r2SCAN meta-GGA run on CdSe in P6_3mc, wurtzite structure, in shear on (0001) along [1-100], other stresses relaxed finished: true (Cauchy) shear stress when sheared by 1.4% = 0.18 GPa, true (Cauchy) shear stress when sheared by 3.5% = 0.45 GPa, true (Cauchy) shear stress when sheared by 7% = 0.88 GPa, true (Cauchy) shear stress when sheared by 10.5% = 1.28 GPa, true (Cauchy) shear stress when sheared by 14% = 1.62 GPa, true (Cauchy) shear stress when sheared by 17.5% = 1.90 GPa
HSE06 on r2SCAN+rVV10 geometries run on antipolar orthorhombic (Pbca) HfO2 doped with 12.5 cat.% Cr, charge-compensated by oxygen vacancies on 3.12% of the O sites, stress-free, one quasi-random Hf28Cr4O62 cell (remark: not checked against measurements) finished: energy relative to the polar o-phase (Pca2_1) = -3.9 meV per formula unit
harmonic transition-state theory on RPBE//rev-vdW-DF2 run on the reaction HCOOH* → HCOO* + H* on Mo(110) precovered with 6.2 O per nm², 1.12 nm² cell (remark: the barrier may be too high, as the path starts above the reactants' lowest state) finished: log10 of the reverse rate constant in s⁻¹ at 300 °C, per site at unit coverages = 2.3
r2SCAN+rVV10//rev-vdW-DF2 run on the reaction AlHBr* → AlBr* + H* on Al-terminated D023-ZrAl3(110) (remark: the same calculation in rev-vdW-DF2 missed its lab check) finished: ETS − EIS, with the adsorbed reactant as initial state = 0.31 eV
DFT (PBEsol) run on hydroxylated bixbyite Y2O3(111) surface with 3.1 bridging OH/nm², band of the rock of CH3 bonded to Si (mixed with the antisymmetric Si-C stretch of CH3 bonded to Si; the 2nd highest in wavenumber of 3 such; 2 modes per cell) at the reacting site after the step O-H* + SiMe3(NMe2) → O-SiMe3* + HNMe2, 1.9 nm² cell (remark: such values missed their lab check in r2SCAN+rVV10; the product may have lower forms) finished: intensity-weighted mean harmonic frequency = 718 cm^-1
r2SCAN meta-GGA run on zircon (ZrSiO4), Ru at an interstitial site (Ru_i), in the lowest form on its migration path (remark: a rival form or path lies close; the supercell may bias an open shell's anisotropy; not checked against measurements) finished: algebraically smallest eigenvalue of Pij, the elastic dipole tensor, in the +1 charge state with EF at the valence-band edge (positive if the crystal expands) = 7.3 eV, middle eigenvalue of the elastic dipole tensor, charge state +1, EF at the valence band maximum (positive for lattice expansion) = 13.1 eV, maximum eigenvalue of the elastic dipole tensor Pij for q = +1 and EF = E_VBM (positive = expansive) = 18.0 eV
r2SCAN molecular dynamics run on aminated m-HfO2(001) surface, with 3.8 nm⁻² bridging NH2 and 3.8 nm⁻² bridging OH, recoil ejection of Hf(NH2) from the surface, kick along the outward normal to the group Hf(NH2) as a whole with ligands that it shared with its neighbours, which has 5 Hf-O and 1 N-Hf bonds to the surface and whose Hf lies 2.15 Å below the highest atom, 1.06 nm² cell at 0 K, one trajectory after a recoil of 14.65 eV, the departing fragment being the kicked atoms with any ligands that hung on them, less any that have broken away (remark: may be off, as the trajectory didn't conserve energy well) finished: backward pull on the departing fragment at 176.8 fs = -1.22 eV/Å, backward pull on the departing fragment at 222.08 fs = -0.05 eV/Å, backward pull on the departing fragment at 273.07 fs = 1.10 eV/Å, backward pull on the departing fragment at 337.57 fs = 0.00 eV/Å, backward pull on the departing fragment at 406.41 fs = -0.86 eV/Å
PBEsol on HSE06 geometries run on ordered Hf0.5Zr0.5O2 in Pc, W-Y pair (W_Hf–Y_Hf), polar orthorhombic phase, Hf and Zr in alternate (001) planes, charge 0, spin 1/2, about C1 symmetry, nucleus: Zr with 7 O at 2.03 to 2.27 Å, 3.49 Å from the atom with the most spin (remark: hardly checked against measurements for such a metal; the isotropic part lacks core polarization) finished: axial hyperfine parameter b of ⁹¹Zr (defined by A∥ = a + 2b) = 0.33 MHz
HSE06 hybrid DFT run on substitutional N on the O site in amorphous In-Ga-O (In:Ga = 1:5), at an O site originally bonded to Ga at 1.86 Å, Ga at 1.89 Å, In at 2.08 Å (remark: a learned potential made the glass; not checked against measurements, and a related check on crystals missed; the RPA puts such levels lower in energy; one site in one model; includes a lasting rearrangement of the glass) finished: (-/+) charge transition level below the CBM = 1.60 eV
r2SCAN+rVV10 run on α-cristobalite SiO2(101) with 4.9 single silanols per nm², band of the Si-O stretch of OH bonded to Hf and Si (one mode per cell) at the reacting site after the step O-HfBr3* + H2O → O-HfBr2(OH)* + HBr (earlier: HfBr4 binds at O-H and loses Br as HBr), 1.6 nm² cell (remark: such values missed their lab check in r2SCAN+rVV10; the product may have lower forms) finished: harmonic vibrational wavenumber ν̃ = 872 cm^-1, harmonic frequency ω of the deuterated analog (D for H) = 871 cm^-1
rev-vdW-DF2 run on bare Ru(0001) surface, band of the symmetric C-H stretch of CH3 bonded to In (2 modes per cell) at the reacting site after the step InMe3 → InMe2* + Me*, 1.0 nm² cell (remark: the product may have lower forms) finished: mean internuclear distance r of the bonds taking part in the stretch = 1.100 Å
HISS run on interstitial N near the interface of amorphous Al2O3 on amorphous InGaZn4O7, 1.7 Å into the amorphous InGaZn4O7 from interface 1, bonded to 1 Al + 2 O at charge +3, bonded to 1 O + 3 Zn at charge -1 (remark: one site in one model; a metastable level in HSE06; the glass itself may hold the carrier; not converged with the cell's size; its depth differs with its charge; the same calculation in HSE06 missed its lab check) finished: (+2/+1) charge transition level above the a-InGaZn4O7 VBM = 3.34 eV
DD-r2SCAN run on monoclinic ZrO2 in P2_1/c, Nb-vacancy pair (Nb_Zr–V_O), in its lowest form at each charge (remark: the supercell may bias an open shell's anisotropy; not checked against measurements) finished: algebraically smallest eigenvalue of Pij, the elastic dipole tensor, in the -1 charge state with EF at the valence-band edge (positive if the crystal expands) = -1.9 eV, middle eigenvalue of the elastic dipole tensor, charge state -1, EF at the valence band maximum (positive for lattice expansion) = -1.6 eV, maximum eigenvalue of the elastic dipole tensor Pij for q = -1 and EF = E_VBM (positive = expansive) = 3.9 eV
HSE06 ΔSCF on r2SCAN geometries run on amorphous In-Ga-Zn-O (In:Ga:Zn = 2:3:1), random atom, defect-free (remark: not checked against measurements; a learned potential made the glass) finished: avg. ΔBE(Zn 2p) (4 sites bonded to 5 O, vs. mean Zn BE of the defect-free film) = 0.09 eV
rev-vdW-DF2//r2SCAN+rVV10 run on HBr on InP(100)(2×2) terminated by P dimers carrying one H per dimer, coverage 0.72 per nm², intact (remark: not checked against measurements; at best metastable, as a reacted form is lower in r2SCAN+rVV10) finished: adsorption energy, defined as E(adsorbate/surface) − E(surface) − E(free adsorbate) = -0.42 eV
r2SCAN meta-GGA run on 4H-SiC, Mg-F pair (Mg_Si–F_i), 4H polytype, charge +1, C1 but nearly Cs symmetry, local vibrational mode: the 3rd highest of 5, mostly of atoms other than the defect's F and Mg, in a phonon gap (remark: the ground state's spin is unsure) finished: kinetic energy fraction of the mode localized on a C neighbor at 2.23 Å from the defect Mg = 0.41, kinetic energy fraction of the mode localized on a C neighbor at 2.02 Å from the defect Mg = 0.29, kinetic energy fraction of the mode localized on a Si neighbor at 2.54 Å from the defect Mg = 0.06, fractional contribution of the defect's magnesium atom to the kinetic energy of the mode = 0.04, kinetic energy fraction of the mode localized on a Si neighbor at 2.57 Å from the defect Mg = 0.02, kinetic energy fraction of the mode localized on a Si neighbor at 2.58 Å from the defect Mg = 0.02
DD-PBE0 on HSE06 geometries run on C in Fd-3m, Ag on C's site, charge +2, spin 1/2, about C3v symmetry, nucleus: C with 3 C at 1.49 Å and 1 Ag at 1.89 Å, with the most spin finished: isotropic HFCC for ¹³C = 65.0 MHz, anisotropic ¹³C HFC A_aniso (A∥ = A_iso + 2A_aniso) = 57.7 MHz, spin-up minus spin-down electron count in the atom's Voronoi cell = 0.457 electrons
HSE06 hybrid DFT run on β-Ga2O3 in C2/m, Bi substituting for Ga (Bi_Ga), on the Ga site with 6 O neighbours at a mean 2.00 Å, net spin 0 μB at charge +2 and 1 μB at charge +1 finished: (+/2+) charge transition level above the VBM = 2.03 eV, (+/2+) charge transition level below the CBM = 2.18 eV
binary-encounter-Bethe (BEB) theory on G0W0 levels//ωB97X-D3(BJ) run on gaseous Co(SiH3)(CO)3, name: tricarbonyl(silyl)cobalt (remark: not checked against measurements) finished: electron-impact TICS at 10 eV = 0.342 Å², electron-impact TICS at 12 eV = 0.947 Å², electron-impact TICS at 15 eV = 2.01 Å², electron-impact TICS at 20 eV = 5.01 Å², electron-impact TICS at 30 eV = 10.2 Å², electron-impact TICS at 50 eV = 15.0 Å²
PBE0-D3(BJ)/SMD//B3LYP-D4 run on Mo–N bond cleavage in MoO2(OH)-NHMoO2OH (a cluster model of the oxidized molybdenum nitride surface) by F⁻ in aqueous solution, 3 further explicit waters, etchant at 1 mol/L, a path on which the metal first binds the new group (remark: this method missed its lab check; the change with temperature is unreliable; the metal has fewer neighbors than in many solids, so may react far more easily than its film; the metal may hold too few waters; ωB97M-V's barriers on metals are below measured ones; forms with a further bridge, which can be much lower, were left out) finished: lg(k/s⁻¹) per bond from Eyring theory at 80 °C and c(etchant) = 1 mol/L = 11.5
r2SCAN meta-GGA run on amorphous In-Ga-Zn-O (In:Ga:Zn = 3:1:2), O atom (bonded to 3 In and 1 Zn; 3.29 Å from the defect) at an O vacancy with one H 2.8 Å away (charge -1; as H on metal; the missing O was bonded to 2 In, 1 Ga and 1 Zn; the metals nearest to the vacant site are In at 1.5 Å, In at 2.1 Å, Zn at 2.2 Å, Ga at 2.2 Å and Ga at 3.4 Å) (remark: not checked against measurements; a learned potential made the glass; metals trap two of the electrons, and in HSE06 such forms are almost never as stable as charge +1; without the cell's charged background, about 0.2 eV higher per unit of positive charge; with the core hole its sign may differ) finished: initial-state O 1s core-level shift (CLS) from the mean O binding energy in the defect-free film = -0.08 eV, initial-state chemical shift of the O 1s XPS binding energy from the same atom's defect-free value = -0.17 eV
r2SCAN+rVV10 run on SnS-type SiGeSeTe monolayer with an upper Si–Se sublayer and a lower Ge–Te sublayer, uniform polarization reversal at fixed lattice, at the transition state (remark: not checked against measurements) finished: Ge–Se interatomic distance around Ge with 5 nearest neighbours = 2.46 Å, distance from 5-fold coordinated germanium to the nearest tellurium atom = 2.82 Å, maximum Ge-Te distance for Ge with 5 neighbors = 3.29 Å, Si–Te interatomic distance around Si with 5 nearest neighbours = 2.63 Å, distance from 5-fold coordinated silicon to the nearest selenium atom = 2.66 Å, maximum Si-Se distance for Si with 5 neighbors = 3.46 Å
r2SCAN meta-GGA run on MoSi2 in I4/mmm, unsupported 1.19-nm-thick nanosheet with (101) faces, made, 12 atomic layers, both faces Si-terminated and cut 0.99 Å above the next Mo layer, with 7.4 N atoms/nm² adsorbed in an ordered layer on the top face, 300 K, current along [010], by projection on atomic spheres (remark: partly reconstructed from the ideal cut) finished: layer-resolved ballistic conductance fraction (layer 12 from the top, Si plane) = 6.4 %
LAK on r2SCAN geometries run on amorphous In-Ga-Zn-O (In:Ga:Zn = 3:2:1), In atom (bonded to 6 O at 2.11 to 2.53 Å), defect-free, quenched sample 4 (remark: such values missed their lab check, which had only other elements; a learned potential made the glass) finished: ¹¹⁵In quadrupolar coupling constant C_Q = 188 MHz